Q: What does r²SCAN+rVV10 give for a surface O atom (bonded to 2 Hf, and to Ga of the adsorbate; level with the adsorbate-free surface's top heavy atom) beside intact adsorbed GaEt3 on pristine monoclinic HfO2(001) (surface coverage 0.95 nm⁻²) (remark: the surface is metastable, as it has a lower form)?
A: The d_min(O–Hf) is 2.03 angstrom, the longest O–Hf bond length is 2.15 angstrom and the distance from surface O to the bonded Ga atom of the adsorbate is 1.96 angstrom.